Relaxed structures from a DFT study of an N dangling bond (backed by three Ga) near the interface of Al2SiO5 on GaN(0001)

They can include metastable forms and reference structures, such as a clean host or a free molecule. Learned potentials proposed many of the starting structures, and made any amorphous part.

A reaction's end (Al30Ga75H6N75O76Si15), relaxed in HSE06:
277
Lattice="11.4785 0 0 -0.4415 11.47 0 0.5053 -0.5656 23.5528" pbc="T T T"
N 3.581 0.938 0.032
N 0.46 1.671 0.076
N 2.683 3.97 0.11
N 8.072 5.56 0.092
N 10.274 7.853 0.08
N 7.227 8.609 0.058
N 0.987 10.14 0.058
N 9.372 10.877 0.084
Ga 8.453 0.733 0.496
Ga 5.382 1.507 0.49
Ga 3.631 7.542 0.537
Ga 7.575 3.74 0.557
Ga 4.501 4.52 0.582
Ga 1.41 5.309 0.644
Ga 9.866 6.015 0.627
Ga 6.686 6.827 0.631
Ga 5.841 9.841 0.565
Ga 2.811 10.566 0.598
Ga 2.234 2.199 0.7
Ga 10.681 3.012 0.659
Ga 0.577 8.337 0.669
Ga 8.926 9.088 0.731
Ga -0.342 11.386 0.726
N 8.465 0.696 2.48
N 5.392 1.454 2.474
N 7.595 3.746 2.522
N 3.611 7.568 2.534
N 5.841 9.888 2.53
N 2.287 2.197 2.622
N 10.685 2.987 2.602
N 4.506 4.504 2.555
N 1.421 5.303 2.592
N 9.82 6.046 2.582
N 6.716 6.815 2.587
N 0.556 8.339 2.599
N 8.94 9.106 2.645
N 2.753 10.625 2.558
N -0.352 11.385 2.642
Ga 6.709 0.195 3.167
Ga 3.642 0.932 3.197
Ga 8.905 2.473 3.178
Ga 5.829 3.235 3.162
Ga 2.746 4.004 3.196
Ga 11.137 4.774 3.221
Ga 8.039 5.532 3.186
Ga 4.939 6.294 3.173
Ga 1.881 7.07 3.238
Ga 10.268 7.824 3.238
Ga 7.148 8.599 3.206
Ga 4.075 9.346 3.177
Ga 0.999 10.122 3.239
Ga 9.343 10.905 3.227
Ga 0.523 1.706 3.254
N 6.716 0.189 5.129
N 8.919 2.469 5.133
N 5.83 3.236 5.122
N 8.043 5.531 5.143
N 4.942 6.296 5.131
N 4.068 9.357 5.141
N 3.629 0.937 5.155
N 0.534 1.701 5.198
N 2.74 3.995 5.154
N 11.139 4.765 5.165
N 1.865 7.069 5.181
N 10.264 7.836 5.182
N 7.152 8.6 5.158
N 0.985 10.128 5.186
N 9.359 10.897 5.172
Ga 11.569 -0.084 5.829
Ga 8.477 0.696 5.793
Ga 5.389 1.461 5.776
Ga 2.308 2.215 5.808
Ga 10.682 2.983 5.787
Ga 7.593 3.742 5.765
Ga 4.507 4.516 5.769
Ga 1.429 5.277 5.793
Ga 9.813 6.043 5.777
Ga 6.703 6.806 5.766
Ga 3.64 7.574 5.794
Ga 0.552 8.348 5.826
Ga 8.919 9.106 5.794
Ga 5.825 9.874 5.785
Ga 2.752 10.625 5.817
N 8.491 0.693 7.742
N 5.378 1.468 7.723
N 10.691 2.982 7.737
N 7.596 3.738 7.718
N 4.499 4.517 7.722
N 1.432 5.28 7.74
N 9.826 6.044 7.718
N 6.7 6.803 7.716
N 3.641 7.569 7.739
N 8.925 9.1 7.747
N 5.821 9.875 7.739
N 11.562 -0.09 7.792
N 2.301 2.209 7.777
N 0.563 8.363 7.778
N 2.743 10.621 7.781
Ga 6.711 0.202 8.342
Ga 8.046 5.539 8.303
Ga 3.637 0.929 8.403
Ga 0.519 1.702 8.388
Ga 8.931 2.479 8.371
Ga 5.818 3.254 8.358
Ga 2.749 4.01 8.386
Ga 11.148 4.765 8.352
Ga 4.94 6.286 8.395
Ga 1.885 7.063 8.383
Ga 10.269 7.83 8.358
Ga 7.149 8.586 8.355
Ga 4.066 9.333 8.42
Ga 9.343 10.874 8.42
Ga 0.985 10.143 8.466
N 8.069 5.551 10.229
N 6.706 0.232 10.265
N 8.945 2.496 10.331
N 5.81 3.271 10.305
N 11.163 4.76 10.302
N 1.891 7.058 10.315
N 10.303 7.817 10.294
N 7.137 8.572 10.294
N 3.635 0.922 10.373
N 0.499 1.698 10.352
N 2.736 4.01 10.355
N 4.935 6.263 10.354
N 4.065 9.302 10.371
N 9.303 10.864 10.399
N 0.972 10.176 10.479
Ga 7.594 3.798 10.849
Ga 9.827 6.044 10.844
Ga 5.4 1.473 10.932
Ga 2.283 2.21 10.878
Ga 6.715 6.781 10.881
Ga 0.577 8.327 10.937
Ga 5.838 9.888 10.89
Ga 11.48 -0.057 11.04
Ga 8.434 0.721 10.957
Ga 10.696 3.011 10.97
Ga 4.494 4.511 11.037
Ga 1.427 5.305 10.952
Ga 8.904 9.023 10.992
Ga 3.632 7.526 11.103
Ga 2.809 10.597 11.097
H 9.016 8.656 12.477
O 6.007 10.338 12.603
O 2.23 2.1 12.739
O 7.569 3.834 12.697
O 9.791 5.676 12.688
O 6.848 6.412 12.668
O 0.953 8.183 12.745
O 8.34 1.092 12.827
O 5.454 1.829 12.792
O 11.08 0.387 12.892
O 11.103 3.165 12.875
O 4.155 4.165 12.91
O 1.179 5.458 12.853
O 3.557 7.076 12.879
O 3.291 10.454 12.863
Al 7.108 2.27 13.412
Al 0.613 1.786 13.506
Al 11.134 4.838 13.48
Al 8.195 5.434 13.495
Al 3.862 2.248 13.593
Al 2.15 6.653 13.782
Al 9.501 0.195 13.878
O 8.146 10.099 13.996
Si 6.462 10.079 14.085
Si 0.552 8.819 14.174
Al 6.36 7.045 14.27
Si 4.278 4.768 14.439
O 1.333 10.203 14.429
Si 2.865 10.804 14.357
O 10.496 8.881 14.467
O 3.454 0.9 14.629
O 8.132 7.039 14.606
O 5.958 8.651 14.617
O 5.559 5.606 14.827
Al 8.837 8.638 14.838
O 8.77 4.486 14.864
O 7.113 2.409 15.085
O 4.094 3.255 15.127
O 2.954 5.513 15.095
O 1.157 7.54 15.069
O 6.492 -0.284 15.152
O 0.779 1.721 15.178
O 11.2 5.253 15.257
O 9.718 0.761 15.457
O 3.558 10.281 15.806
Si 9.773 4.762 16.02
Al 0.106 6.76 16.427
O 8.625 9.245 16.405
Al 5.621 -0.376 16.629
Al 1.078 0.832 16.562
Si 6.679 2.439 16.581
Al 3.64 2.401 16.734
O 5.316 1.516 16.834
O 10.111 3.374 16.841
O 9.704 6.116 16.947
O 0.779 10.585 16.866
Al 9.495 1.36 17.007
O 1.775 3.511 16.953
Al 2.781 5.042 16.96
O 6.596 3.885 17.231
O 2.705 0.978 17.277
O 1.471 6.185 17.413
O 11.173 8.159 17.39
Al 2.666 10.631 17.354
O 7.784 1.617 17.535
Al 0.237 3.244 17.681
O 4.005 3.879 17.746
O 3.894 6.601 17.701
O 6.715 6.769 17.757
Si 8.162 9.702 17.825
O 6.554 10.135 17.769
O 11.315 1.393 17.868
Si 0.406 9.431 17.96
O 9.382 -0.279 18.226
Al 8.442 6.732 18.225
O 2.036 9.055 18.175
O 4.227 10.772 18.168
Al 2.416 7.324 18.449
Si 5.32 6.888 18.533
Al 5.551 4.078 18.602
O 8.465 8.442 18.804
O 11.326 4.099 19.138
Al 10.763 0.159 19.247
Al 5.445 10.046 19.2
O 11.264 10.209 19.195
O 8.853 5.314 19.264
O 4.965 8.297 19.271
Al 7.548 1.741 19.399
O 9.175 2.549 19.448
O 5.369 5.578 19.562
O 6.205 2.827 19.654
Si 9.78 4.091 19.651
O 7.101 0.097 19.984
H 3.893 1.062 20.018
O 2.061 6.972 20.055
H 3.38 0.55 20.182
O 10.686 0.912 20.899
O 5.345 10.022 21.063
O 1.696 -0.383 21.335
O 7.677 2.011 21.348
O 1.418 2.579 21.339
O 10.141 3.82 21.281
O 2.302 4.743 21.328
O 9.378 7.304 21.321
O 8.026 9.842 21.349
O 4.633 2.788 21.436
O 6.337 7.502 21.36
O 2.914 9.054 21.38
Al 9.445 2.156 21.535
Si 6.274 2.992 21.522
O 6.756 4.526 21.506
Al 5.66 5.877 21.515
O 0.281 6.037 21.488
Si 2.401 6.37 21.504
O 4.038 6.686 21.512
Al 4.598 8.442 21.539
O 0.22 8.646 21.472
Si 6.748 10.795 21.475
Al 0.459 4.245 21.604
Al 7.916 8.132 21.714
Al 0.819 1.004 21.776
Al 3.04 3.24 21.818
Si 1.502 9.587 21.84
Si 10.861 7.318 21.878
H 4.028 0.362 22.567
H 8.529 5.006 22.626
H 9.885 10.229 22.62
N 7.172 -0.336 23.248
N 9.468 1.94 23.433
N 6.322 2.707 23.421
N 2.306 6.534 23.38
N 11.683 4.181 23.535
N 5.465 5.719 23.534
N 4.622 8.749 23.501
